{"formula": "GeO₂ glass", "case": "reaction Ge-O + HBr → Ge-Br + H-O of one molecule with one Ge-O bond, before reaction, molecule next to a 1.76 Å scissile bond chosen as representative, where the attacked germanium has 4 O ligands and the leaving oxygen binds 2 Ge at 116° to the bond", "xc": "r2SCAN+rVV10", "remark": "a learned potential made the glass", "distance from the attacked Ge to the leaving O [Å]": 1.77, "distance from the attacked Ge to the molecule's Br [Å]": 3.82, "distance from the molecule's Br to the transferred H [Å]": 1.44, "distance from the leaving O to the transferred H [Å]": 3.33}